{"compound": "In5NiRh4", "space_group": "P4/mmm, no. 123", "system": "(110)-oriented surface, thickness t = 4.4 Å", "method": "SevenNet-l3i5 (machine-learned potential)", "surface energy [J/m2]": 1.0}
{"compound": "Cd3ZnS2Se2", "space_group": "Amm2", "system": "(010) surface, 15.8 Å film", "method": "r²SCAN", "remark": "doubtful: it includes the strain energy of another functional's geometry", "surface energy [J/m2]": 0.4}
{"compound": "Al4Ir2LaPd", "space_group": "R-3m, no. 166", "system": "(10-10)-oriented surface, thickness t = 3.7 Å", "method": "r²SCAN", "surface energy [J/m2]": 1.7}
{"compound": "Br3LiSn", "space_group": "R3c, no. 161", "system": "(11-20)-oriented surface, thickness t = 14.4 Å", "method": "PET-OMAD-S (machine-learned potential)", "surface energy [J/m2]": 0.2}